Simulation summary

When a surface Cu atom (bonded to 9 Cu, and to O of the adsorbate; 0.1 Å above the adsorbate-free surface's top heavy atom) beside intact adsorbed BuPO3H2 on adsorbate-free Cu(111) (0.67 nm⁻² coverage) is calculated with r²SCAN ΔSCF on r²SCAN+rVV10 geometries (remark: its lab check passed, but had no case like this), the Cu 2p3/2 core-level binding energy (CLBE, Fermi-level reference, aligned to one measured peak) is 932.40 eV, the copper 2p3/2 core-electron binding energy shift (ΔCEBE) from the same level in the substrate is -0.40 eV, the initial-state component of the Cu 2p3/2 binding energy shift with respect to the substrate line is -0.37 eV and the Cu 2p3/2 core-level shift from the substrate line (final-state part only) is -0.03 eV.